Simulation summary

Compound, Space group, System, Method, Result
Cu2MnAl Heusler alloy, Fm-3m, transition: Curie, r²SCAN linear response, mean-field Curie temperature from linear-response theory 998 K; Curie-Weiss temperature from linear response 998 K; spin-wave bandwidth (linear response) 183 meV
Ru2FeSi, Fm-3m, transition: Curie, r²SCAN linear response, mean-field Curie temperature from linear-response theory 785 K; Curie-Weiss temperature from linear response 785 K; spin-wave bandwidth (linear response) 127 meV; spin wave stiffness coefficient calculated by the linear-response method 340 meV Å²
FeBe₃, Pm-3m, transition: Curie, r²SCAN linear response, mean-field Curie temperature from linear-response theory 1222 K; Curie-Weiss temperature from linear response 1222 K; spin-wave bandwidth (linear response) 431 meV; spin wave stiffness coefficient calculated by the linear-response method 1009 meV Å²
MnNi₆As, P4/mmm, transition: Curie, r²SCAN linear response, mean-field Curie temperature from linear-response theory 1078 K; Curie-Weiss temperature from linear response 1078 K; spin-wave bandwidth (linear response) 106 meV
Fe₂IrGa, F-43m, transition: Curie, r²SCAN linear response, mean-field Curie temperature from linear-response theory 1375 K; Curie-Weiss temperature from linear response 1375 K; spin-wave bandwidth (linear response) 451 meV
FeNi₇, P4/mmm, transition: Curie, r²SCAN linear response, mean-field Curie temperature from linear-response theory 1634 K; Curie-Weiss temperature from linear response 1634 K; spin-wave bandwidth (linear response) 149 meV
D03 Fe₃Ni, -, transition: Curie, r²SCAN linear response, mean-field Curie temperature from linear-response theory 2301 K; Curie-Weiss temperature from linear response 1981 K; spin-wave bandwidth (linear response) 792 meV